Calculated properties

The etch step (*Ge)GeH2F + HCl(g) → *GeH + GeH2ClF(g) (HCl breaking the last Ge-Ge back bond) on Ge(111):H (1 H per top Ge) (1.25 nm² cell) was studied in HSE06-D3(BJ)//r2SCAN+rVV10 with a CCSD(T) cluster correction (remark: not checked against measurements), where its adsorption energy of the pre-reaction complex (negative if exothermic) equals -0.30 eV, its reaction energy from separated reactants to separated products equals -0.05 eV, its reaction energy from separated reactants to adsorbed products equals -0.30 eV and its desorption energy E_des of the volatile product equals 0.25 eV.
Within HSE06-D3(BJ)//r2SCAN+rVV10, the ligand transfer F* + SiCl3(CH3) → Cl* + SiFCl2(CH3), which hands Cl to a top Al atom (originally bonded to 4 F and 2 O) on glassy AlOF (1.39 nm² cell) (remark: not checked against measurements; one site of one small amorphous model; the starting site has a lower form) is found to have an adsorption energy of the unreacted molecule (negative = exothermic) of -0.77 eV, a reaction energy from the separated reactants to the separated products of -0.23 eV, a reaction energy from the separated reactants to the adsorbed products, before desorption of -1.09 eV and a desorption energy of the volatile product of 0.87 eV.
Within r2SCAN+rVV10, the reaction Ga(C2H5)3(g) → Ga(C2H5)2* + C2H5* (dissociative adsorption; Ga(C2H5)2 goes to the As atom and C2H5 to the Ga atom) at two bonded surface atoms (bare Ga and bare As) on clean (111)A surface of GaAs with 2×2 reconstruction (1.66 nm² cell) (remark: not checked against measurements) is found to have a precursor-state adsorption energy before reaction (negative = bound) of -0.89 eV and an overall reaction energy, from the separated reactants to the product of -1.57 eV.
Within RPBE//r2SCAN+rVV10, the reaction O-Zr(NMe2)2(OH)* + H2O → O-Zr(NMe2)(OH)2* + HNMe2 (co-reactant's ligand exchange; following O-H* + Zr(NMe2)4 → O-Zr(NMe2)3* + HNMe2 and then O-Zr(NMe2)3* + H2O → O-Zr(NMe2)2(OH)* + HNMe2; the grafted Zr is bonded to one O and one OH of the surface) on α-cristobalite SiO2(101) with a single-silanol density of 4.9 nm⁻² (1.63 nm² cell) (remark: not checked against measurements) is found to have an energy of adsorption of the unreacted species (exothermic taken as negative) of -0.25 eV, a reaction energy from separated reactants to separated products of -0.77 eV, a reaction energy ΔE at the best site sampled, with reactants and products at infinite separation of -1.02 eV, a reaction energy from isolated reactants to adsorbed products (before desorption) of -0.82 eV and an E_des of the gas-phase product of 0.05 eV.
Within r2SCAN+rVV10, the etch step *AsH + HCl(g) → Cl (on 1 In) + *AsH-H (HCl splitting its H-Cl bond; once the site has reacted with 1 HCl) on bare In0.5Ga0.5As(110) slab (1.46 nm² cell) (remark: not checked against measurements; the alloy is an ordered stand-in) is found to have an adsorption energy of the pre-reaction complex (negative if exothermic) of -0.81 eV and an energy of the product state with respect to the non-interacting reactants of -0.46 eV.
The etch step (*N)2Si(OH)2 + H2O(g) → (*N)Si(OH)3 + *NH (H2O breaking the Si-N back bond, with a neighbouring group of the surface as the proton's relay; once the site has reacted with 1 H2O) on β-Si3N4(10-10) surface with 4.5 NH2 groups and 4.5 NH groups per nm² (1.32 nm² cell) was studied in HSE06-D3(BJ)//r2SCAN+rVV10 with a ωB97M-V cluster correction (remark: not checked against measurements), where its adsorption energy of the pre-reaction complex (negative if exothermic) equals -0.61 eV and its energy of the product state with respect to the non-interacting reactants equals -0.25 eV.
Within r2SCAN+rVV10, the reaction O-H* + Sn(OMe)4 → O-Sn(OMe)3* + MeOH (first ligand exchange) on hydroxylated β-Ga2O3(010) with a terminal-OH coverage of 5.8 per nm² and a bridging-OH coverage of 5.8 per nm² (1.37 nm² cell) (remark: not checked against measurements; other bonds change too) is found to have a precursor-state adsorption energy before reaction (negative = bound) of -3.96 eV.
The reaction Ru(dmbd)(CO)3 → Ru(dmbd)(CO)2* + CO (neutral ligand's displacement; dmbd = 2,3-dimethylbutadiene) on hydroxylated monoclinic HfO2(-111), with 2.3 terminal OH and 2.3 bridging OH per nm² (1.31 nm² cell) was studied in HSE06-D3(BJ)//r2SCAN+rVV10 (remark: not checked against measurements), where its precursor-state adsorption energy before reaction (negative = bound) equals -1.11 eV, its reaction energy from separated reactants to separated products equals 0.13 eV, its overall reaction energy at the best site found, separated reactants to separated products equals 0.07 eV, its reaction energy from separated reactants to adsorbed products, before desorption equals -0.04 eV and its desorption energy of the gas-phase product equals 0.17 eV.
The ligand transfer F* + TaCl5 → Cl* + TaFCl4, which hands Cl to a top Al atom (originally bonded to 3 O and 3 F) on fluorinated (0001)-oriented alpha-phase Al2O3, fluorine areal density 15.3×10¹⁴ cm⁻² (1.37 nm² cell) was studied in ωB97M-V//r2SCAN+rVV10 (remark: not checked against measurements), where its adsorption energy of the unreacted molecule (negative = exothermic) equals -0.41 eV and its reaction energy from the separated reactants to the separated products, in the surface's lowest form found equals 0.75 eV.
Within ωB97M-V//r2SCAN+rVV10, the ligand transfer F* + CCl4 → Cl* + CFCl3, which hands Cl to a top Hf atom (originally bonded to 6 F) on (100) HfF4 surface (1.52 nm² cell) (remark: not checked against measurements) is found to have an adsorption energy of the unreacted molecule (negative = exothermic) of -0.45 eV, a reaction energy from the separated reactants to the separated products of 0.01 eV, a reaction energy from the separated reactants to the adsorbed products, before desorption of -0.20 eV and a desorption energy of the volatile product of 0.21 eV.
The etch step SF6(g) → 3 F (each on 1 Ni) + SF3 (near the surface, with no covalent bond to it), where the SF3 is held as a cation (SF6 breaking its S-F bond) on clean Ni(111) slab (0.83 nm² cell) was studied in r2SCAN+rVV10 (remark: not checked against measurements), where its adsorption energy of the unreacted molecule (negative = exothermic) equals -0.28 eV and its reaction energy ΔE_r from the isolated reactants to the product equals -2.27 eV.
The etch step (*C)3CH + H2O(g) → (*C)2CH(OH) + *CH (H2O breaking the C-C back bond) on H-terminated diamond(111), one H per top-layer C atom (0.88 nm² cell) was studied in r2SCAN+rVV10 (remark: not checked against measurements), where its adsorption energy of the pre-reaction complex (negative if exothermic) equals -0.13 eV, its energy of the product state with respect to the non-interacting reactants equals 5.38 eV and its ΔE_r for the best of the sites examined (separated reactants to product) equals 5.30 eV.